## IrCp adsorbed on Ir(211)
rev-vdW-DF2 results
shortest bond from adsorbate Ir to surface Ir: 2.58 Å
shortest bond from adsorbate C to surface Ir: 2.15 Å
longest Ir-C bond length within the adsorbate: 2.22 Å
longest C-C bond length within the adsorbate: 1.49 Å